DFT results

compound; space group; case; theory; remark; result
Li_Ta substitutional defect in amorphous Ta4N; -; site-averaged; r2SCAN; a learned potential made the glass; "Bader charge on the Li atom 0.83 e; volume assigned to lithium by Bader partitioning of the charge density 3.0 Å^3; magnetic moment of Li 0 μB; shortest Li–X distance (X = any atom) 2.04 Å"
zirconium(IV) carbide; Fm-3m, #225; point defect Li_Zr; r2SCAN; -; "Bader charge on Li 0.88 e; local magnetic moment on Li 0 μB; trace of the relaxation volume tensor -0.7 Å^3; shortest lithium-carbon distance 2.45 Å"
RuTi; Pm-3m, #221; vacancy-mediated Li diffusion, replacing ruthenium, with a ruthenium-site vacancy as its partner; r2SCAN; -; "lithium Bader net charge in the minimum-energy state 0.81 e; Li magnetic moment in the lowest-energy configuration 0 μB; defect relaxation volume in the ground state -3.3 Å^3; minimum Li-Ti distance in the ground state 2.64 Å; minimum Li-Ru distance in the ground state 3.04 Å"
dinickel silicide; Pnma, #62; Li interstitial migration, c > a > b; r2SCAN; -; "Bader charge on Li at the saddle point 0.79 e; local magnetic moment on Li in the transition state 0 μB; relaxation volume ΔV_rel at the transition state 13.6 Å^3; shortest Li–Ni separation in the transition-state geometry 1.93 Å; shortest Li–Si separation in the transition-state geometry 2.09 Å"
titanium monosilicide; Pnma, #62; Li interstitial migration, lattice constants b < c < a; r2SCAN; -; "Bader charge on Li at the saddle point 0.77 e; local magnetic moment on Li in the transition state 0 μB; relaxation volume ΔV_rel at the transition state 12.9 Å^3; shortest Li–Ti separation in the transition-state geometry 2.03 Å; shortest Li–Si separation in the transition-state geometry 2.16 Å"
diamond-cubic Ge; Fd-3m; Ga on Ge's site next to interstitial Li, at the measured lattice, charge 0, atom: Li with 1 Ga at 2.49 Å and 9 Ge at 2.56 to 2.89 Å, part of the defect; r2SCAN; -; net Bader charge on Li in the ground state 0.84 e
AlSc; Pm-3m, #221; point defect Li_Sc; r2SCAN; -; "Bader charge on Li 0.84 e; local magnetic moment on Li 0 μB; trace of the relaxation volume tensor -5.8 Å^3; shortest lithium-aluminum distance 2.78 Å; shortest lithium-scandium distance 3.39 Å"